[PET-OMAD-S (machine-learned potential)] ordered In0.25Ga0.25Al0.5N (space group R3m, rhombohedral), (0001) biaxial strain, ε = -1.2%: cell volume per atom = 11.7 Å³ per atom
[r²SCAN] Ta2AsP (space group Pmc21), on the lattice of Mo2AsP: dimensionless electron–phonon coupling λel-ph = 0.257, electron mean free path (EMFP) at 300 K = 8.352 nm